{"compound": "reduced-density amorphous InGaZnO4 (ρ = 5.53 g cm⁻³)", "system": "Zn atom (bonded to 4 O; 3.45 Å from the defect) at an O vacancy (charge 0; the missing O was bonded to 1 Ga and 3 Zn; nearest metals Zn at 1.7 Å, Ga at 1.8 Å, Zn at 2.2 Å, Zn at 3.3 Å and Zn at 3.5 Å)", "method": "r2SCAN", "remark": "such values missed their lab check; a learned potential made the glass; the sign means little, as η is near 1", "quadrupole coupling C_Q of ⁶⁷Zn [MHz]": -25.5, "field-gradient asymmetry η": 0.99}